Within r2SCAN meta-GGA, orthorhombic Th₂Ir₅B₄ (Fmmm, no. 69) is found to have a magnetization M of 0.0 μB per atom. cubic PrRh₂Pb (Fm3̄m, no. 225) was studied in r2SCAN meta-GGA (remark: 4f moments left out), where its magnetization M equals 0.2 μB per atom. monoclinic ordered TiGe₀.₂₅Si₀.₇₅ (P2₁/m, no. 11) (species: O2) was studied in r2SCAN meta-GGA, where its energy released on O₂ uptake equals 9.10 eV per molecule and its relative mass taken up as O₂ in the first step equals 1.8 %. Within r2SCAN+rVV10, Cu3GeO4 (Cmcm) is found to have a maximum on-site magnetic moment of 0.66 μ_B, a magnetization of 0.00 T and an energy of the lowest non-ferromagnetic order relative to the ferromagnetic state of -34 meV per magnetic atom.